Simulation summary

LiMgTl (P6<sub>3</sub>/mmc) by DFT (r2SCAN) => plasma frequency ω<sub>p</sub> 6.49 eV, r.m.s. Fermi speed 10.0 ×10⁵ m/s, bulk resistivity × electron mean free path 12.2 ×10⁻¹⁶ Ω m², lowest free-carrier plasma energy 6.42 eV, plasma frequency along the direction where it is highest 6.62 eV, ρλ product along the best axis 11.8 ×10⁻¹⁶ Ω m²